Within r2SCAN+rVV10, a surface O atom (bonded to H and Ti, and to Ti of the adsorbate; donating an H bond to O; 0.2 Å below the adsorbate-free surface's top heavy atom) beside the adsorbed product of the step O-H* + TiF4 → O-TiF3* + HF on anatase TiO2(001) hydroxylated to 4.7 terminal OH groups/nm² (adsorption density 0.78 nm⁻²) (remark: the real surface's full reconstruction is left out; the product may have lower forms) is found to have a bond distance R(O–H) of 0.99 angstrom, a bond distance R(O–Ti) of 1.87 angstrom, a d(O–Ti_ads) of 2.17 angstrom and a H···O distance as donor D in D–H···O of 1.84 angstrom.

Within r2SCAN+rVV10, a surface O atom (bonded to H and Zn, and to Sn of the adsorbate; donating an H bond to O; 0.6 Å above the adsorbate-free surface's top heavy atom) beside the adsorbed product of the step O-H* + Sn(tBu)(NMe2)3 → O-Sn(tBu)(NMe2)2* + HNMe2 on hydroxyl-covered wurtzite-type ZnO(0001) bearing 5.6 bridge-bonded OH groups per square nanometer (adsorption density 0.92 nm⁻²) (remark: the slab has an unscreened polarization field; the product may have lower forms) is found to have a bond distance R(O–H) of 0.97 angstrom, a bond distance R(O–Zn) of 2.06 angstrom, a d(O–Sn_ads) of 2.19 angstrom and a H···O distance as donor D in D–H···O of 2.17 angstrom.